Simulation summary

| formula | system | functional | remark | net Ru growth per cycle (100 °C) [atoms/nm²] | net Ru growth per cycle (200 °C) [atoms/nm²] |
|---|---|---|---|---|---|
| thermal ALD of Ru on Ru(0001) using Ru(PF3)5 and (CH3)3CNH2 | doses: 10 Pa for 2 s then 100 Pa for 10 s, with 5 s purges | a mean-field microkinetic model on RPBE//rev-vdW-DF2 (worse than guessing on published processes) | this model missed its lab check; no growth of Ru; that may be false, as this functional puts deposition too far uphill | 0.00 | 0.00 |